- aqueous conversion of [Ni(H2PO4)3(H2O)3]⁻ (octahedral, triplet, ligand bound by 3 phosphoryl O, protonated at phosphoryl O ×6) to [Ni(H2PO4)3(H2O)2]⁻ (octahedral, triplet, ligand bound by 4 phosphoryl O, protonated at phosphoryl O ×6), balanced by liquid water; ligand, in any protonation state: phosphate: ωB97M-V/SMD//B3LYP-D4 with no outer waters (remark: not checked against measurements) change in standard Gibbs free energy at 25 °C 15.9 kJ mol⁻¹
- outward H diffusion at Mo(100), 1.3 at./nm² of H, subsurface-to-surface migration between the most stable sites, starting depth up to 2.15 Å: r²SCAN+rVV10 on rescaled rev-vdW-DF2 geometries (remark: the same calculation in rev-vdW-DF2 missed its lab check) overall activation barrier Ea (not ZPE-corrected) 0.19 eV
- 4H-silicon carbide, H_i defect, 4H polytype, charge state +1: PBEsol (partly with r²SCAN force constants) + T-matrix (remark: not checked against measurements; the defect's scattering is probably a little low; a charged defect's resonance can depend on the cell's size; rough, as an atom is too loosely held to be harmonic; rough, as it relaxed to another structure than r2SCAN's; that move may be an artifact of one k-point; rough, as its distortion may be an artifact of one k-point) lowest phonon resonance frequency (sharp or broad resonance) in the scattering phase shifts 6.3 THz
- A-lanthanum oxide, Co_La defect, charge +1, spin 5/2, about C3v symmetry, nucleus: Co with 4 O at 1.79 to 1.84 Å, part of the defect and with the most spin: PBEsol on HSE06 geometries (remark: transition-metal guests' couplings missed their lab check; the orbital term is left out, and may be large) ⁵⁹Co Fermi contact coupling constant -86.8 MHz, anisotropic ⁵⁹Co hyperfine parameter b (A∥ = a + 2b) -2.48 MHz
- BN (boron nitride) [F-43m], vanadium atom occupying a boron lattice site, total magnetic moment 1 μB for q = +1 and 2 μB for q = 0: r2SCAN meta-GGA (remark: such barriers missed their lab check, and real ones can be far lower) classical barrier to hole trapping by the defect in charge state 0, from configuration-coordinate curves 0.70 eV, activation barrier for capture of a hole at charge 0, Marcus model 0.59 eV
- alpha-gallium nitride, Zn_Ga–Li_Ga complex, total magnetic moment 1 μB for q = -2 and 0 μB for q = -3: HSE06 hybrid DFT (remark: the pair isn't bound at some charges) mass-weighted lattice relaxation ΔQ between the -2 and -3 charge states 1.76 amu^½ Å, maximum atomic displacement between charge states -2 and -3 0.16 Å
- (Al, P) co-doped anatase TiO2 (1 Al_Ti + 1 P_Ti in 16 f.u.), most stable arrangement identified, P1 cell fully relaxed at 0 GPa, ideal anatase axis convention with a ≤ b: GGA-PBEsol (remark: not checked against measurements; the cell is polar, so this may be a frozen ferroelectric's response; includes local shifts around the defects) formal-charge ionic polarization 10.5 μC cm⁻²
- amorphous Ga2O3, Ga atom (bonded to 4 O; 3.68 Å from the defect) at an O vacancy (charge +2; the missing O was bonded to 3 Ga; nearest metals Ga at 2.3 Å, Ga at 2.3 Å, Ga at 2.5 Å, Ga at 3.1 Å and Ga at 3.1 Å): r2SCAN meta-GGA (remark: such values missed their lab check; a learned potential made the glass) C_Q(⁷¹Ga) -17.4 MHz, ηQ 0.65
- HNMe2 adsorbed on Si(111), with one OH on each top Si atom, molecularly adsorbed at 0.87 per nm²: r²SCAN+rVV10 (remark: not checked against measurements; an idealized termination) adsorbate binding energy Eb (more negative = stronger binding) -0.86 eV
- adsorbate-free Co(0001), F atom (in F5W; bonded to W, and to Co of the surface; F-W 1.95 Å, F-surface Co 2.14 Å; one of 2 alike) of the adsorbed product of the step WF6 → WF5* + F*, adsorbed at an areal density of 1.19/nm²: r²SCAN+rVV10 (remark: the product may have lower forms) height relative to the topmost heavy atom of the surface before adsorption 2.2 Å
- reaction AlH(CH3)2* → Al(CH3)2* + H* on Al-terminated RuAl(100) precovered with 1.9 dmbd per nm², 1.61 nm² cell, dmbd: 2,3-dimethylbutadiene: r²SCAN+rVV10//rev-vdW-DF2 (remark: the same calculation in rev-vdW-DF2 missed its lab check on clean surfaces' barriers) activation energy from the adsorbed reactant 1.33 eV, apparent activation barrier, referenced to the gas-phase reactant -0.69 eV
- [TiO(C2H5NO2)2(H2O)3]²⁺ in aqueous solution, distorted octahedral, singlet, ligand bound by 2 carboxyl O, protonated at amine N ×2; ligand, in any protonation state: glycinate: ωB97M-V/SMD//B3LYP-D4 with no outer waters lowest titanium–carboxyl oxygen Wiberg bond order 0.22, greatest Wiberg BO of any Ti–O(carboxy) bond 0.50, Wiberg bond index (WBI) of the Ti–oxo bond 2.01, lowest Ti–H2O bond order (Wiberg) 0.34, greatest Ti–Ow Wiberg index among the water ligands 0.43